Computed values

crystal	symmetry	system	method	remark	result
Al–As bond cleavage in Al(OH)2(H2O)-AsH2 (a cluster model of AlAs) by HCl in aqueous solution	-	3 extra explicit H2O, [preassociated etchant] = 1 M, direct route, no adduct	r2SCAN-D4/SMD//B3LYP-D4	this method missed its lab check; includes the metal's uptake of water; the metal may hold too few waters	Gibbs energy of the reactant complex relative to the separated reactants (25 °C) -25.2 kJ/mol; Gibbs energy of the first transition state relative to the separated reactants (H transfer, 25 °C) 9.3 kJ/mol; Gibbs energy of the intermediate relative to the separated reactants (with the bond whole and no new group other than water on the metal, 25 °C) -64.1 kJ/mol; Gibbs energy of the second transition state relative to the separated reactants (Al-Cl forms and Al-As breaks, 25 °C) -28.3 kJ/mol; Gibbs energy of the product complex relative to the separated reactants (25 °C) -97.0 kJ/mol
GaSe multilayer (N = 3) with stacking sequence (AbbA)(BaaB)(AbbA)	-	stacking order: bottom → top, anions: uppercase	optB86b-vdW	not checked against measurements; sensitive to the choice of valence shells	interlayer binding energy (per interface) 18.56 meV/Å²
an O vacancy with added H near the interface of SiO2 on Si(001)	-	1.1 Å into the amorphous SiO2 from interface 1	TASK	one site in one model; shallow levels aren't counted	stable charge across the gap of Si 1 e
SiH2I2* → SiH2I* + I* on Cl-precovered Ni/Si-terminated NiSi(111) (6.9 Cl/nm²)	-	periodic surface cell of 1.16 square nanometres	RPBE//rev-vdW-DF2	it may split as it lands; the barrier may be too low, as DFT didn't follow the whole path; the reactant is unbound in this method, so this means little	activation barrier from the adsorbed reactant 2.02 eV
MgO	Fm-3m	F on O's site next to Ti on Mg's site, charge +1, spin 1, about C4v symmetry, nucleus: Ti with 5 O at 2.13 to 2.16 Å and 1 F at 2.24 Å, part of the defect and with the most spin	PBEsol on HSE06 geometries	-	net spin on the atom (in its Voronoi cell) 1.609 electrons
SiHCl3* → SiHCl2* + Cl* on the Si-terminated tetragonal MoSi2(112) surface with 2.4 (CH3)3CN/nm² preadsorbed	-	periodic surface cell of 1.65 square nanometres	RPBE//rev-vdW-DF2	the layer rearranges into a higher form than its reference, and a lower one may exist; the barrier may be too low, as DFT didn't follow the whole path	reverse activation barrier from the separately adsorbed products 2.37 eV
In2O3(111) (bixbyite, Ia-3, fluorinated surface, 3.4 F/nm²)	-	ligand transfer F* + SiCl4 → Cl* + SiFCl3, which hands Cl to a top In atom (originally bonded to 3 O and 3 F), in-plane supercell area: 1.78 nm2	RPBE//r2SCAN+rVV10	r2SCAN+rVV10 missed its lab check on barriers; the reagent may bind far more strongly at the surface's O	activation barrier (from the adsorbed state) 1.32 eV; overall barrier (largest rise from any state to a later one, desorption included) 1.68 eV
amorphous InGaZnO4 (a-InGaZnO4)	-	O atom (bonded to 2 Ga and 1 Zn; 3.30 Å from the defect) at an O vacancy with one H 4.2 Å away (charge -1; as H on metal; the missing O was bonded to 2 In, 1 Ga and 1 Zn; the metals nearest to the vacant site are In at 1.6 Å, In at 2.0 Å, Zn at 2.2 Å, Ga at 3.3 Å and Ga at 3.4 Å)	DFT (r2SCAN)	not checked against measurements; a learned potential made the glass; metals trap two of the electrons, and in HSE06 such forms are almost never as stable as charge +1; without the cell's charged background, about 0.2 eV higher per unit of positive charge; with the core hole its sign may differ	initial-state O 1s binding-energy shift (relative to its element's mean in the defect-free film) 0.18 eV; initial-state O 1s binding-energy shift (relative to the same atom without the defect) 0.11 eV
gaseous HfF4(NH3)	-	name: amminetetrafluorohafnium	binary-encounter-Bethe (BEB) theory on G0W0 levels//ωB97X-D3(BJ)	not checked against measurements	total electron-impact ionization cross section at 200 eV 10.2 Å²; total electron-impact ionization cross section at 500 eV 6.65 Å²; total electron-impact ionization cross section at 1000 eV 4.21 Å²
reaction CH3* → CH2* + H* on Al-terminated Al3Ta(110) precovered with 8.6 CH3 per nm²	-	periodic surface cell of 1.4 square nanometres	rev-vdW-DF2	the layer has a lower arrangement that the search missed; the layer rearranges into a higher form than its reference, and a lower one may exist; a lower path, on which other bonds change too, may exist; the barrier may be too low, as DFT didn't follow the whole path	C-H distance in the transition state (breaking bond) 1.76 Å; magnitude of the transition state's imaginary frequency (rigid slab) 642 cm-1; zero-point correction to the forward barrier -0.14 eV
α-cristobalite SiO2(101) with 4.9 F per nm², then modified (O replaced by 2 F: 3.7 per nm²)	-	recoil ejection of SiF3 from the surface, SiF3 launched as a whole along the outward normal, its Si having 1 bond to surface O and lying 1.02 Å below the outermost atom, 1.63 nm² surface cell, T = 0 K	r2SCAN+rVV10 on r2SCAN geometries	not checked against measurements	frozen-atom removal energy (to take neutral SiF3 far away with every atom frozen) 6.62 eV
cubic BAs	No. 216	beryllium interstitial, in the lowest-energy configuration along its migration path	DFT (r2SCAN)	not checked against measurements	isotropic principal value of the elastic dipole (positive if it expands the crystal) (charge +2, Fermi level at the valence band top) 6.3 eV